Calculated properties

DFT-HSE06 predicts that orthorhombic lanthanum gallium aluminum silicide La2GaAlSi4 (Amm2) has a theoretical band gap of 0.0 eV.

TASK predicts that the (001) face of tetragonal scandium arsenide Sc2As (P4/nmm) (22.3 Å thick film) has a theoretical band gap of 0.0 eV.

DFT-r2SCAN gives tetragonal LaCdGa2Al4 intermetallic (P4/mmm) a theoretical band gap of 0.0 eV.

HISS+SOC gives LaInO3 (P21/m) a theoretical band gap of 4.6 eV.

Measurements on bulk Ti3Al (P63/mmc) find a band gap of 0 eV (metallic, no gap). DFT-PBEsol predicts that the (100) face of tetragonal Ti3Al (trititanium aluminide) (I4/mmm) (5.9 Å thick film) has a theoretical band gap of 0.0 eV.

mBEEF gives tetragonal HfZrRu2Co8 intermetallic (P-4m2) a theoretical band gap of 0.0 eV.

DFT-PBEsol predicts that Mg4Ag3Sn (R-3m) has a theoretical band gap of 0.0 eV.

DFT-r2SCAN predicts that TiMn4Te4 (I4/m) (remark: doubtful) has a theoretical band gap of 0.0 eV.

DFT-HSE06 predicts that a (110) film of Sc2PtPd (about 9 Å thick, with Li for the outermost Pd) has a theoretical band gap of 0.0 eV.

DFT (LDA) gives the (11-20) face of trigonal SrGaSiH (P3m1) (6.2 Å thick film) a theoretical band gap of 0.0 eV.

DFT-HSE06 predicts that the (001) face of orthorhombic Rh4Ni intermetallic (Immm) (13.2 Å thick film) has a theoretical band gap of 0.0 eV.

DFT-PBEsol predicts that the (010) face of monoclinic Ag2SiTe3 (Cc) (13.3 Å thick film) has a theoretical band gap of 0.4 eV.